DFT results

hexagonal Zr(0001) on tetragonal AgLaOS(001)
functional: r²SCAN+rVV10 with HSE06 band edges
remark: this method failed a lab check: a barrier's change between two metals on one substrate
Schottky barrier height for electrons: 0.437 eV
Schottky barrier height for holes: 1.96 eV

In(101) in contact with rutile-type SiO₂(100)
functional: r²SCAN+rVV10 with HSE06 band edges
Schottky barrier height for electrons: 1.88 eV

Pd(111)/ML TiS₃
functional: r²SCAN+rVV10 with HSE06 band edges
remark: the sheet didn't stay whole; this method failed a lab check: a barrier's change between two contacts, against spectra
Schottky barrier height for electrons: 0.387 eV
Schottky barrier height for holes: 0.729 eV

tetragonal W₅Si₃(100) on cubic SiC₂N₄(100)
functional: r²SCAN+rVV10 with HSE06 band edges
remark: this method failed a lab check: a barrier's change between two metals on one substrate
Schottky barrier height for electrons: 2.22 eV
Schottky barrier height for holes: 3.34 eV